Calculated properties

| Crystal | System | Method | Remark | Result |
|---|---|---|---|---|
| interstitial H in amorphous In-Ga-Zn oxide (In:Ga:Zn = 2:1:1) | charge -1, with H bonded to Zn at 1.69 Å, Zn at 1.78 Å, and 2.55 Å from the nearest O | r²SCAN | a learned potential made the glass; this method's wavenumbers just missed their lab check | harmonic ν_max of H 1334 cm^-1; Bader charge of H -0.43 e |
| methylated amorphous SiO2 with 2.8 Si-CH3/nm² and 1.4 OH/nm² (model of SiOCH) | reaction O-[C4H12NSi]* + Ru(EtCp)2 → O-Ru(EtCp)* + [C4H12NSi]EtCp (Ru(EtCp)2 = bis(ethylcyclopentadienyl)ruthenium) at a full inhibitor layer of bis(dimethylamino)dimethylsilane (bound by SiMe2(NMe2)2 + H* → SiC4H12N* + C2H7N; 0.7 per nm²), 1.45 nm² cell, gas at 10 Pa | transition-state theory on ωB97M-V//r²SCAN+rVV10 | not checked against measurements; a higher saddle may lie on the way; from a constrained structure, not a true saddle; one patch of a glass that a learned potential made; the slab may have a lower form; with estimated vibrations | log10(k/s⁻¹) from the adsorbed state at 250 °C -25.3 |